Simulation summary

crystal & case & theory & remark & silicon-chlorine distance in the activated complex (bond being broken) [angstrom] & magnitude of the imaginary vibrational wavenumber at the saddle point, slab kept rigid [cm^-1] & net Bader charge of the adsorbate at the transition state [e] & zero-point energy contribution to the forward activation barrier [eV] \\
\hline
SiH$_2$Cl$_2$* → SiH$_2$Cl* + Cl* over Si-terminated CoSi$_2$(111) in the presence of 1.3 iPr-amd per nm² & 1.49 nm² cell, iPr-amd: N,N'-diisopropylacetamidinate & rev-vdW-DF2 & - & 2.18 & 155 & -0.43 & -0.03 \\
SiH$_2$Cl$_2$* → SiH$_2$Cl* + Cl* on Ta-precovered, Si-terminated TaSi$_2$(10-12) (17.7 Ta/nm²) & 1.53 nm² cell & rev-vdW-DF2 & the layer has a lower arrangement that the search missed; the surface itself rearranges; further bonds break past the saddle & 2.60 & 74 & -1.40 & -0.03 \\